Calculated properties

We ran a learned potential (on structures that it relaxed and DFT didn't) on ilmenite-type MgSnO3 (space group R-3) (ion: O, by: vacancy, charge: 0, directions: 1) and found that its migration barrier for O by vacancies in a neutral cell along the easiest path, by a learned potential is 2.98 eV.